WC predicts that GeP [R-3m] (lattice parameters set to SiP values) has a DOS within ~0.2 eV of E_F of 0.063 states/eV per atom.